{"compound": "Li2PdO2(001)/BaSnO3(100) stack", "method": "r2SCAN+rVV10 with HSE06 band edges", "valence band offset of Li2PdO2 with respect to BaSnO3 [eV]": 1.47, "conduction band offset of Li2PdO2 with respect to BaSnO3 [eV]": 2.13}
{"compound": "I4/mmm Sr2TiO4(110) on P2/c MgWO4(010)", "method": "r2SCAN+rVV10", "separation work [J/m2]": 0.995, "closest atomic contact across the interface [angstrom]": 1.95, "interface dipole [eV]": -0.550}
{"compound": "P-4m2 AlInAs2(100) [zincblende (110)] on R-3m RbDyS2(10-14)", "method": "r2SCAN+rVV10 with HSE06 band edges", "remark": "4f levels left out", "valence band offset of AlInAs2 with respect to RbDyS2 [eV]": 1.37, "conduction band offset of AlInAs2 with respect to RbDyS2 [eV]": -0.372}
{"compound": "SrCuAs(0001)/Sb2TeSe2(0001) stack", "method": "r2SCAN+rVV10 with HSE06 band edges", "valence band offset of SrCuAs with respect to Sb2TeSe2 [eV]": 1.09, "conduction band offset of SrCuAs with respect to Sb2TeSe2 [eV]": 1.11}
{"compound": "Ag(111)/ML MoSi2N4 junction", "method": "r2SCAN+rVV10", "unrelaxed work of separation W_sep [J/m2]": 0.460, "interlayer spacing at the contact [angstrom]": 3.04, "contact work function [eV]": 4.56, "vacuum level (VL) shift due to the added sheet [eV]": -0.985}
{"compound": "magnesium zinc oxide Mg2ZnO3", "space_group": "Immm, No. 71", "method": "r2SCAN meta-GGA", "minimal coincident interface area (MCIA) with 4H-SiC(0001) at 2% tolerance [Å²]": 164, "epitaxial strain on 4H-SiC(0001) at the optimal simple lattice match [%]": 3.0}
{"compound": "SnSe2(0001)/ScAl3N4(010) [wurtzite (11-20)] stack", "method": "r2SCAN+rVV10 with HSE06 band edges", "valence band offset of SnSe2 with respect to ScAl3N4 [eV]": 0.180, "conduction band offset of SnSe2 with respect to ScAl3N4 [eV]": -3.59}
{"compound": "BaTe2(101) contacted by Mg(10-11)", "method": "r2SCAN+rVV10 with HSE06 band edges", "remark": "this method failed a lab check: a barrier's change between two metals on one substrate", "n-type barrier height [eV]": 0.807, "p-type barrier height [eV]": 0.273}